Compound & Symmetry & System & Theory & Result \\
\hline
RhScBa₂O₆ & Fm3̄m & - & HSE06 & theoretical band gap 0.8 eV \\
Ru3Ge7 & Im-3m & - & r2SCAN & field gradient Vzz (Ru) -8.77 ×10²¹ V/m²; field gradient's asymmetry (Ru) 0.00; quadrupole coupling size (Ru) 97.5 MHz; highest NQR line (Ru) 29.3 MHz \\
RuPrBa₂O₆ & C2/m & 99Ru Mössbauer spectroscopy & r2SCAN & isomer shift against Ru metal (Ru) 0.09 mm/s; quadrupole coupling (Ru) 0.02 mm/s; field gradient Vzz (Ru) 0.27 ×10²¹ V/m²; field gradient's asymmetry (Ru) 0.27 \\
Pt₂Mg₄LaBa & Amm2 & - & r2SCAN & electrons per atom (filled shells, Pt 5d) 9.4; band centre from the Fermi level (filled shells, Pt 5d) -3.25 eV \\
HgCu₂O & I4₁/amd & - & r2SCAN & theoretical band gap 1.0 eV \\
Ga₂Rh₄NiMg & P4/mmm & - & r2SCAN & magnetisation 0.25 T; spin polarisation at Fermi level -19 % \\
CsZn4P3 & P4/mmm & - & r2SCAN & quadrupole coupling size (Zn) 16.8 MHz; highest NQR line (Zn) 4.82 MHz \\
AuCaSb & R3m & - & r2SCAN+rVV10 & mean interband ε2 from 800 to 2500 nm 9.9 \\